DFT results

We ran LDA on perovskite SrTiO3 with 1 Ti for Sr and 1 Sr vacancy in 4 formula units (lowest arrangement found, stress-free) (remark: not checked against measurements) and found that its energy relative to 0.5 perovskite SrTiO3 + 0.75 rutile TiO2 is 424.2 meV per formula unit.